DFT results

## OH-terminated amorphous HfO$_{2}$ (6.7 OH nm⁻²), reaction O-H* + Hf(NMe2)4 → O-Hf(NMe2)3* + HNMe2 (Hf(NMe2)4 = tetrakis(dimethylamido)hafnium) at a full inhibitor layer of methanesulfonic acid (bound by MeSO3H + OH* → CH3SO3* + H2O; 4.2 per nm²), less one molecule per cell,, 1.19 nm² cell
rev-vdW-DF2//r2SCAN+rVV10 results
remark: not checked against measurements; one patch of a glass that a learned potential made; the reference layer relaxed to a lower form; the separated products may be too high
reaction energy from the separated reactants to the separated products: -0.67 eV

## otherwise passivated Si(110):H surface, reaction SiH2CH3* + H* → SiH2* + CH4(g) (elimination from an adsorbed fragment; the group's CH3 leaves with the other site's H) at two bonded surface atoms (Si-SiH2CH3 and Si-H), 1.25 nm² cell
r2SCAN+rVV10 results
remark: not checked against measurements; other bonds change too; the path's product lies well above the lowest
E(separated products) − E(initial state): 2.34 eV
volatile by-product desorption energy: 0.14 eV

## H elimination from cyclo[CH(SiH$_{3}$)CHCHCHCH]* to give cyclo[CH(SiH$_{2}$)CHCHCHCH]* + H* on the Si-terminated (011) face of PtSi (b < a < c)
RPBE//rev-vdW-DF2 results
remark: not checked against measurements
ΔE of reaction with adsorbates at infinite separation: -0.64 eV

## elementary step cyclo[C(CC)CHCHC(CH)CHCH]* + O* -> cyclo[C(C)CHCHC(CC)CHCH]* + OH* on the Ru(0001) surface
r2SCAN+rVV10//rev-vdW-DF2 results
remark: not checked against measurements
ΔE of reaction with adsorbates at infinite separation: 0.58 eV

## HN(CH$_{3}$)$_{2}$(ads) → N(CH$_{3}$)$_{2}$(ads) + H(ads) on Si-terminated RhSi(011) (MnP type, axes b < a < c)
optB88-vdW//rev-vdW-DF2 results
remark: not checked against measurements
ΔE of reaction with adsorbates at infinite separation: 0.11 eV

## reaction Mo(CH2CHCH2)Cp(CO)* → MoCp(CO)* + CH2CHCH2* on Mo(321)
rev-vdW-DF2 results
remark: this method puts whole depositions too far uphill
ΔE of reaction with adsorbates at infinite separation: -0.73 eV

## Al(C$_{2}$H$_{5}$)$_{2}$ + ScI$_{3}$ → Al(C$_{2}$H$_{5}$)$_{2}$I + ScI$_{2}$ reaction with all species adsorbed on Al/Sc-terminated Al$_{3}$Sc(111)
RPBE//rev-vdW-DF2 results
remark: this method puts whole depositions too far uphill; an adsorbate has partly split
ΔE of reaction with adsorbates at infinite separation: 0.76 eV

## the reaction Al(N(CH3)2)(Cp)* → Al(Cp)* + N(CH3)2* on Al/Ni-terminated NiAl(110)
r2SCAN+rVV10//rev-vdW-DF2 results
remark: this method puts whole depositions too far uphill
ΔE of reaction with adsorbates at infinite separation: 0.34 eV

## reaction Ti(NH3)(Cp)* → Ti(NH3)* + (Cp)* on N/Ti-terminated TiN(100)
r2SCAN+rVV10//rev-vdW-DF2 results
remark: this method puts whole depositions too far uphill
ΔE of reaction with adsorbates at infinite separation: 1.84 eV

## surface reaction CHNHC_ads → CNHC_ads + H_ads on single-crystal Ni(111)
RPBE//rev-vdW-DF2 results
remark: not checked against measurements
ΔE of reaction with adsorbates at infinite separation: 0.26 eV

## hydroxylated (-111) surface of monoclinic ZrO$_{2}$, with 4.5 bridging OH groups per nm², reaction MoOF4 → MoOF3* + F*, 1.33 nm² cell
HSE06-D3(BJ)//r2SCAN+rVV10 results
remark: not checked against measurements
reaction energy before product desorption, relative to the separated reactants: -1.81 eV

## the reaction AlF3* → AlF2* + F* on W(110)
rev-vdW-DF2 results
remark: this method puts whole depositions too far uphill
ΔE of reaction with adsorbates at infinite separation: 0.48 eV

## surface reaction CH$_{3}$C(CH$_{2}$)(CH$_{3}$)NH$_{2}$_ads → CH$_{3}$C(CH)(CH$_{3}$)NH$_{2}$_ads + H_ads on single-crystal Cu(111)
optB88-vdW//rev-vdW-DF2 results
remark: not checked against measurements
ΔE of reaction with adsorbates at infinite separation: 0.71 eV

## dried amorphous SiO2, with strained, exposed Si and 1.4 free OH per nm², reaction SiCl4 → SiCl3* + Cl* (opening one of the surface's Si-O bonds), 1.45 nm² cell
r2SCAN+rVV10 results
remark: not checked against measurements; one patch of a glass that a learned potential made; the slab has a lower form
reaction energy before product desorption, relative to the separated reactants: -1.40 eV

## unpassivated Ir(111) surface, reaction TiCl3* → TiCl2* + Cl* (further dissociation; following TiCl4 → TiCl3* + Cl*; the grafted Ti is bonded to three Ir of the surface), 1.02 nm² cell
r2SCAN+rVV10 results
remark: not checked against measurements
ΔE$_{rxn}$: 0.26 eV
reaction energy to the product, at the best site found: 0.17 eV

## Al(CH$_{3}$)Br(ads) → Al(CH$_{3}$)(ads) + Br(ads) on Al-terminated Al$_{3}$Ti(110)
rev-vdW-DF2 results
remark: this method puts whole depositions too far uphill
ΔE of reaction with adsorbates at infinite separation: 0.19 eV